Calculated properties

1. FeSn on a GaN(0001) substrate: r²SCAN with HSE06 band edges (remark: this method failed its lab check) electron barrier 0.84 eV, hole barrier 2.31 eV